Computed values

According to r2SCAN meta-GGA, NaThSb2 [Pbcm] has a current spin polarization P (majority minus minority) of 0.00 %, a lowest intraband plasma frequency over all polarization directions of 1.19 eV, a highest plasma energy ħω_p calculated with r2SCAN of 4.63 eV, a product of bulk resistivity and electron mean free path of 40.0 10⁻¹⁶ Ω m², a resistivity–mean free path product along the most favorable axis of 20.9 10⁻¹⁶ Ω m² and a worst-axis ρλ product of 83.3 10⁻¹⁶ Ω m².
At the r2SCAN meta-GGA level, Ta2O3F3 [R-3m] shows a current spin polarization P (majority minus minority) of 0.00 %, a lowest intraband plasma frequency over all polarization directions of 2.94 eV, a largest principal value of the plasma frequency tensor of 3.76 eV, a product of bulk resistivity and electron mean free path of 19.8 10⁻¹⁶ Ω m², a resistivity–mean free path product along the most favorable axis of 17.9 10⁻¹⁶ Ω m² and a worst-axis ρλ product of 25.3 10⁻¹⁶ Ω m².
According to r2SCAN+rVV10, Rb6Ba2Pd [P-3m1] has a current spin polarization P (majority minus minority) of 0.00 %, an rms Fermi velocity of 6.18 10⁵ m/s, a lowest intraband plasma frequency over all polarization directions of 2.53 eV, a product of bulk resistivity and electron mean free path of 30.7 10⁻¹⁶ Ω m², a resistivity–mean free path product along the most favorable axis of 26.1 10⁻¹⁶ Ω m² and a worst-axis ρλ product of 47.0 10⁻¹⁶ Ω m².
At the r2SCAN meta-GGA level, Ti3NiN [Cmcm] shows a current spin polarization P (majority minus minority) of 0.00 %, a lowest intraband plasma frequency over all polarization directions of 2.81 eV, a largest principal value of the plasma frequency tensor of 3.55 eV, a product of bulk resistivity and electron mean free path of 15.4 10⁻¹⁶ Ω m², a resistivity–mean free path product along the most favorable axis of 12.4 10⁻¹⁶ Ω m² and a worst-axis ρλ product of 18.3 10⁻¹⁶ Ω m².
According to r2SCAN meta-GGA, Al5Si3 [Pmma] has a current spin polarization P (majority minus minority) of 0.00 %, a lowest intraband plasma frequency over all polarization directions of 0.52 eV, a largest principal value of the plasma frequency tensor of 7.57 eV, a product of bulk resistivity and electron mean free path of 15.1 10⁻¹⁶ Ω m², a resistivity–mean free path product along the most favorable axis of 9.5 10⁻¹⁶ Ω m² and a worst-axis ρλ product of 966.7 10⁻¹⁶ Ω m².
At the r2SCAN meta-GGA level, Os4AlSi3 [P4/mmm] shows a current spin polarization P (majority minus minority) of 0.00 %, a lowest intraband plasma frequency over all polarization directions of 5.52 eV, a largest principal value of the plasma frequency tensor of 6.19 eV, a product of bulk resistivity and electron mean free path of 12.4 10⁻¹⁶ Ω m², a resistivity–mean free path product along the most favorable axis of 11.7 10⁻¹⁶ Ω m² and a worst-axis ρλ product of 13.9 10⁻¹⁶ Ω m².
According to r2SCAN meta-GGA, Cu3SeS2 [P-3m1] has a current spin polarization P (majority minus minority) of 0.00 %, a lowest intraband plasma frequency over all polarization directions of 1.23 eV, a largest principal value of the plasma frequency tensor of 3.91 eV, a product of bulk resistivity and electron mean free path of 23.1 10⁻¹⁶ Ω m², a resistivity–mean free path product along the most favorable axis of 16.2 10⁻¹⁶ Ω m² and a worst-axis ρλ product of 156.0 10⁻¹⁶ Ω m².
At the r2SCAN meta-GGA level, Na2SnNb3O9 [P3c1] shows a current spin polarization P (majority minus minority) of 0.00 %, a lowest intraband plasma frequency over all polarization directions of 2.83 eV, a largest principal value of the plasma frequency tensor of 2.98 eV, a product of bulk resistivity and electron mean free path of 26.7 10⁻¹⁶ Ω m², a resistivity–mean free path product along the most favorable axis of 25.7 10⁻¹⁶ Ω m² and a worst-axis ρλ product of 29.0 10⁻¹⁶ Ω m².